Crystal	System	Theory	Remark	Result
Si2Cl6 adsorbate on a clean NiAl(110) substrate	molecular adsorption, coverage 1.08 nm⁻²	r2SCAN+rVV10	at best metastable, as a reacted form is lower in r2SCAN+rVV10	deformation energy of the surface 0.00 eV; deformation energy of the adsorbate 0.07 eV; interaction energy of the deformed adsorbate and surface -0.54 eV; nonlocal dispersion term of the adsorption energy -0.43 eV
W(NtBu)2(NMe2)2 adsorbed on amorphous Al2O3 with 7.2 OH per nm²	molecular adsorption, coverage 0.45 nm⁻²	r2SCAN+rVV10	one small patch, and a learned potential made the glass; the surface is metastable, as it has a lower form; at best metastable, as a reacted form is lower in r2SCAN+rVV10	deformation energy of the surface 0.94 eV; deformation energy of the adsorbate 1.64 eV; interaction energy of the deformed adsorbate and surface -4.14 eV; nonlocal dispersion term of the adsorption energy -0.94 eV
TiCl4/hydroxylated m-HfO2(-111), OH density 2.3 nm⁻² terminal and 2.3 nm⁻² bridging	molecular adsorption, coverage 0.76 nm⁻²	r2SCAN+rVV10	a bond of the surface opens	deformation energy of the surface 2.33 eV; deformation energy of the adsorbate 2.65 eV; interaction energy of the deformed adsorbate and surface -7.43 eV; nonlocal dispersion term of the adsorption energy -0.60 eV; zero-point energy change on adsorption 0.03 eV; highest harmonic wavenumber of the adsorbate 800 cm-1
AlMe3 adsorbed on bare anatase TiO2(101)	molecular adsorption, coverage 0.86 nm⁻²	r2SCAN+rVV10	-	deformation energy of the surface 0.55 eV; deformation energy of the adsorbate 0.92 eV; interaction energy of the deformed adsorbate and surface -3.12 eV; nonlocal dispersion term of the adsorption energy -0.37 eV
SiF4 adsorbed on the bare (111) facet of Pt	molecular adsorption, coverage 0.94 nm⁻²	r2SCAN+rVV10	-	deformation energy of the surface 0.00 eV; deformation energy of the adsorbate 0.00 eV; interaction energy of the deformed adsorbate and surface -0.35 eV; nonlocal dispersion term of the adsorption energy -0.24 eV; zero-point energy change on adsorption 0.01 eV; highest harmonic wavenumber of the adsorbate 1021 cm-1
(1,3-cyclohexadiene)(methylcyclopentadienyl)iridium adsorbed on bare Cu(111)	coverage 0.67 per nm², intact	r2SCAN+rVV10	-	deformation energy of the surface 0.01 eV; deformation energy of the adsorbate 0.02 eV; interaction energy of the deformed adsorbate and surface -0.97 eV; nonlocal dispersion term of the adsorption energy -0.58 eV
ZnEt2 adsorbed on bare hexagonal La2O3(0001)	molecular adsorption, coverage 0.83 nm⁻²	r2SCAN+rVV10	-	deformation energy of the surface 0.11 eV; deformation energy of the adsorbate 0.37 eV; interaction energy of the deformed adsorbate and surface -1.65 eV; nonlocal dispersion term of the adsorption energy -0.46 eV
Cr(CO)6 on the fully Si–H terminated Si(111) surface	molecular adsorption, coverage 0.87 nm⁻²	r2SCAN+rVV10	-	deformation energy of the surface 0.00 eV; deformation energy of the adsorbate 0.00 eV; interaction energy of the deformed adsorbate and surface -0.27 eV; nonlocal dispersion term of the adsorption energy -0.25 eV
CH4 on the fluorinated (111) surface of bixbyite Y2O3 carrying 3.1 bridging F atoms per nm²	molecular adsorption, coverage 0.52 nm⁻²	r2SCAN+rVV10	-	deformation energy of the surface 0.01 eV; deformation energy of the adsorbate 0.00 eV; interaction energy of the deformed adsorbate and surface -0.32 eV; nonlocal dispersion term of the adsorption energy -0.14 eV; zero-point energy change on adsorption 0.03 eV; highest harmonic wavenumber of the adsorbate 3148 cm-1
RuCpEt(CO)2 adsorbed on Co(0001), with a full layer of H in fcc hollows	molecular adsorption, coverage 1.19 nm⁻²	r2SCAN+rVV10	-	deformation energy of the surface 0.00 eV; deformation energy of the adsorbate 0.02 eV; interaction energy of the deformed adsorbate and surface -0.66 eV; nonlocal dispersion term of the adsorption energy -0.56 eV
tBuOH adsorbed on bare C54-TiSi2(001)	molecular adsorption, coverage 0.64 nm⁻²	r2SCAN+rVV10	the thin slab distorts; the surface is metastable, as it has a lower form	deformation energy of the surface 0.08 eV; deformation energy of the adsorbate 0.05 eV; interaction energy of the deformed adsorbate and surface -1.41 eV; nonlocal dispersion term of the adsorption energy -0.33 eV
Hf(OMe)4 adsorbed on bare θ-TaN(0001), ending in Ta	molecular adsorption, coverage 1.12 nm⁻²	r2SCAN+rVV10	partly dissociated, with a bond stretched by over 18%; the surface is metastable, as it has a lower form	deformation energy of the surface 0.39 eV; deformation energy of the adsorbate 2.64 eV; interaction energy of the deformed adsorbate and surface -6.99 eV; nonlocal dispersion term of the adsorption energy -0.99 eV
AlEt3 adsorbed on Si0.5Ge0.5(100)-(2×1), with one H on each dimer atom	coverage 0.82 per nm², intact	r2SCAN+rVV10	one random arrangement of the alloy; at best metastable, as a reacted form is lower in r2SCAN+rVV10	deformation energy of the surface 0.04 eV; deformation energy of the adsorbate 0.09 eV; interaction energy of the deformed adsorbate and surface -0.85 eV; nonlocal dispersion term of the adsorption energy -0.45 eV
Sn(NEtMe)4 adsorbed on α-cristobalite SiO2(101) with 4.9 single silanols per nm²	molecular adsorption, coverage 0.61 nm⁻²	r2SCAN+rVV10	-	deformation energy of the surface 0.38 eV; deformation energy of the adsorbate 0.33 eV; interaction energy of the deformed adsorbate and surface -2.21 eV; nonlocal dispersion term of the adsorption energy -0.70 eV
SiMe3F adsorbed on Ir(111), with a quarter layer of O in fcc hollows (2×2)	molecular adsorption, coverage 0.98 nm⁻²	r2SCAN+rVV10	-	deformation energy of the surface 0.02 eV; deformation energy of the adsorbate 0.04 eV; interaction energy of the deformed adsorbate and surface -0.78 eV; nonlocal dispersion term of the adsorption energy -0.43 eV
Zr(NMe2)4 adsorbed on a free sheet of graphene	molecular adsorption, coverage 0.77 nm⁻²	r2SCAN+rVV10	-	deformation energy of the surface 0.00 eV; deformation energy of the adsorbate 0.08 eV; interaction energy of the deformed adsorbate and surface -0.75 eV; nonlocal dispersion term of the adsorption energy -0.54 eV